We ran BLYP on wolframite-type ScTaO4 (space group P2/c, monoclinic) (remark: doubtful: it includes the strain energy of another functional's geometry) and found that its formation energy per atom is -3.39 eV per atom.
When Ba2WO5 (space group Pnma) is calculated with HSE06, the formation energy per atom is -2.74 eV per atom.
When HfMoN2 (space group Pnma, orthorhombic) is calculated with optPBE-vdW (remark: doubtful: it includes the strain energy of another functional's geometry), the formation energy per atom is -1.24 eV per atom.
We ran SevenNet-l3i5 (machine-learned potential) on Ti2WMoC4 (space group C2/m) and found that its formation energy per atom is -0.49 eV per atom.
When Rh5Si2Ge (space group Pbam, orthorhombic) is calculated with PBEsol, the formation energy per atom is -0.69 eV per atom.
We ran MACE-MPA-0 (machine-learned potential) on MoPt2Se2S3Te (space group P1, triclinic) (remark: doubtful: it includes the strain energy of another functional's geometry) and found that its formation energy per atom is -0.31 eV per atom.
We ran r2SCAN on ScZrIrAg (space group F-43m, cubic) and found that its formation energy per atom is -0.59 eV per atom.
When TaWS2Se2 (space group R3m, rhombohedral) is calculated with r²SCAN+rVV10 (remark: doubtful: it includes the strain energy of another functional's geometry), the formation energy per atom is -0.92 eV per atom.
When CsPO2H2 (space group Pnma, orthorhombic) is calculated with PBEsol, the formation energy per atom is -1.36 eV per atom.
We ran HSE06 on Hf6VCN6 (space group I4/mmm, tetragonal) and found that its formation energy per atom is -1.56 eV per atom.
When Y6Ag4AlGa (space group C2/m) is calculated with PBEsol, the formation energy per atom is -0.41 eV per atom.
When MgScCu2 (space group P6_3/mmc, hexagonal) is calculated with r²SCAN+rVV10, the formation energy per atom is -0.18 eV per atom.
We ran MACE-MPA-0 (machine-learned potential) on Fe4Ni5 (space group Immm) and found that its formation energy per atom is 0.01 eV per atom.
We ran PBEsol on CsRhSe2 (space group R3m) and found that its formation energy per atom is -0.70 eV per atom.
We ran optB88-vdW on SrRhAs (space group P213) (remark: doubtful: it includes the strain energy of another functional's geometry) and found that its formation energy per atom is -0.86 eV per atom.
When Cd4SSe2Te (space group I-42m) is calculated with HSE06, the formation energy per atom is -0.72 eV per atom.
We ran r2SCAN on Au2Cu2SnBi (space group I4mm, tetragonal) and found that its formation energy per atom is 0.00 eV per atom.
We ran LDA on Ti3RhCo4Ir4 (space group P2/m, monoclinic) (remark: doubtful: it includes the strain energy of another functional's geometry) and found that its formation energy per atom is -0.51 eV per atom.
We ran BLYP on CsKSc2Te4 (space group C2/m, monoclinic) (remark: doubtful: it includes the strain energy of another functional's geometry) and found that its formation energy per atom is -1.37 eV per atom.
We ran r2SCAN on BaSr3Se3Te (space group Immm, orthorhombic) and found that its formation energy per atom is -2.25 eV per atom.
When VMoFe2 (space group P4/mmm) is calculated with PBEsol, the formation energy per atom is -0.07 eV per atom.
In the lab, GeO2 (phase not stated) shows a formation enthalpy of -580 kJ/mol (298 K). We ran LDA on beta-quartz GeO2 (remark: doubtful: it includes the strain energy of another functional's geometry) and found that its formation energy per atom is -1.75 eV per atom.
When SnGe3Si3C (space group Pm, monoclinic) is calculated with PBEsol, the formation energy per atom is 0.29 eV per atom.
When TiVO4 (space group Imm2) is calculated with SOGGA (remark: doubtful: it includes the strain energy of another functional's geometry), the formation energy per atom is -2.70 eV per atom.